Formula; Case; Method; Remark; Mean bond length of O bound to 2 cations (at the surface) [Å]; Mean Bader charge of O bound to 2 cations (at the surface) [e]; Mean bond length of O bound to 3 cations (at the surface) [Å]; Mean Bader charge of O bound to 3 cations (at the surface) [e]
isolated slab of 10 cation layers cleaved from bulk rutile TiO2 (P42/mnm) along the (001) plane; bare; r²SCAN+rVV10; not checked against measurements; 1.86; -1.13; 1.96; -1.14